vacuum-separated ZrO2 (100) slab containing 8 cation planes and constructed from the tetragonal structure (space group P42/nmc), indexed on a 3.6 × 3.6 × 5.2 Å cell, with 1 × (O added as a peroxide) on each face per 37 Å² cell by LDA on r²SCAN+rVV10 geometries (remark: not checked against measurements; it may have no barrier to the lower form; rough, as the bare film leaves this phase; only metastable) => chemisorption energy per O from O2 as a peroxo species on the bare film (negative when favoured) 0.217 eV
freestanding (011)-oriented HfO2 thin film 8 cation layers thick, cut from the ferroelectric orthorhombic Pca2_1 phase, polar axis c, with 2 H2O taken up on each face and 1 × (H⁺ taken off on the positive face and H⁺ added on the negative face) per 37 Å² cell by one-shot HSE06 on r²SCAN+rVV10 orbitals and geometries (remark: not checked against measurements; rough, as the bare film leaves this phase) => change in total energy per cell when the adsorbate-free film takes up H2O (negative if stabilizing) -4.870 eV
a free-standing (112) film of 8 cation layers cut from tetragonal (P42/nmc) Hf0.5Zr0.5O2, indexed on a 3.6 × 3.6 × 5.2 Å cell, Hf and Zr in alternate planes, with 1 × (O replaced by 2 Cl) on each face per 37 Å² cell by PBEsol on r²SCAN+rVV10 geometries (remark: not checked against measurements; the film left that phase as it relaxed, and what it became depends on the search; rough, as the bare film leaves this phase) => formation energy of the Cl-substituted slab from the clean slab and HCl with loss of H2O, per O replaced by 2 Cl (negative if favourable) -2.414 eV